Calculated properties

According to r2SCAN+rVV10, InS (C2/m) (-0.5% biaxial strain in the (001) plane) has a lowest optical phonon at the zone centre (negative if imaginary) of 65.00 cm⁻¹.
At the PET-OMat-S (machine-learned potential) level, rhombohedral KYS2 (R-3m, #166) (uniaxial [11-20] strain of +0.5%) shows an energy relative to the unstrained cell of 0.160 meV/atom and a uniaxial stress, positive in tension of 0.386 GPa.